First-principles data

Compound; Symmetry; Case; Theory; Remark; Solution energy relative to the elemental solute [eV]
TaPd; P4/nmm; dilute Mn solute; r2SCAN; "it replaces Ta; with a chemical potential of -0.13 eV for the replaced atom"; 0.20